HfSSe [P2₁/m, no. 11], two-dimensional crystal, 1-layer-thick film
functional: HSEsol
theoretical energy band gap: 1.41 eV

wurtzite SiC, (112̄0) slab, hydrogen-terminated film, 10.8 Å thick
functional: HSE06@PBE
electron affinity (EA): 1.89 eV